DFT results

| crystal | space group | case | functional | result |
|---|---|---|---|---|
| Zr<sub>2</sub>PdH<sub>2</sub> | - | thin film exposing the (100) face, ca. 8 Å thick | DFT-HSE06 | workfunction 3.8 eV |
| ZnAu<sub>2</sub>F<sub>8</sub> | P2<sub>1</sub>/c, monoclinic | substitutional silver on the zinc site (Ag<sub>Zn</sub>), sublattice concentration 1/4 | PBEsol+D3 | total spin moment per cell 1 μ_B; max. atomic spin moment m<sub>s</sub> 0.457 μ_B |
| Cr<sub>5</sub>Co | Cmmm, orthorhombic | - | MACE-MPA-0 (machine-learned potential) | lowest optical phonon frequency at Γ (imaginary shown as negative) 126.6 cm^-1 |
| Mg<sub>2</sub>Zn<sub>4</sub>S<sub>5</sub>Se | Cm, monoclinic | neutral antisite zinc on the magnesium sublattice (Zn<sub>Mg</sub>) (site 2 of 2), 36-atom supercell | DFT-PBEsol | calculated largest energy gap near the Fermi level 2.012 eV; calculated energy of the lowest unoccupied state relative to the highest occupied state 2.012 eV |
| Y<sub>2</sub>ZrRh<sub>3</sub> | P-3m1, trigonal | - | DFT-r2SCAN | unit cell dimension a 4.742 Å; c 5.911 Å; ρ 8.333 g/cc; ⟨d<sub>NN</sub>⟩ 2.841 Å; minimum nearest-neighbour distance 2.819 Å |
| Y<sub>2</sub>RhPt<sub>5</sub> | Pbam, orthorhombic | neutral rhodium vacancy (V<sub>Rh</sub>), pure-element reservoirs, 32-atom supercell | PET-MAD-S 1.6 (machine-learned potential) | energy of formation 0.9 eV |
| Ni6Au2Sn4BiSb | P1 | - | DFT-r2SCAN | average bond length from Bi to its 5 closest atoms 2.700 Å |
| 1T-titanium(IV) sulfide | - | substitutional sodium on the titanium site (Na<sub>Ti</sub>), sublattice concentration 1/9 | r²SCAN+D3(BJ) | unit cell dimension a 3.444 Å; c 5.584 Å; ⟨d⟩ from the doped site to its 6 NNs 2.630 Å; relative variation of the volume per atom 0.328 % |
| Ga<sub>6</sub>P<sub>5</sub>As (10-10) | P31m, trigonal | 17.4 Å thick film | PBEsol+D3(BJ) | ionisation energy 5.2 eV |
| Zr<sub>4</sub>Zn<sub>3</sub>Al (110) | P4/mmm, tetragonal | 8.6 Å thick film | SevenNet-l3i5 (machine-learned potential) | surface energy 1.2 J/m² |
| MgRh2BiO6 | R3 | neutral Rh vacancy (site 1 of 2), 40-atom cell, from the pure elements | DFT-PBEsol | energy of formation 1.8 eV |
| MgMn<sub>2</sub>Rh<sub>3</sub> (110) | P4/mmm, tetragonal | 8.5 Å thick film | DFT-r2SCAN | surface energy 1.9 J/m² |